At the DFT (LDA) level, a (112̄0) slab of Be₂Hf in P6/mmm (slab thickness = 7.5 Å) shows a DOS near EF (about ±0.2 eV) of 1.016 states/eV per atom.
At the DFT-r2SCAN level, a (100) slab of LaIrRhAs₂ in P4/nmm (slab thickness = 6.5 Å) shows a DOS near EF (about ±0.2 eV) of 0.626 states/eV per atom.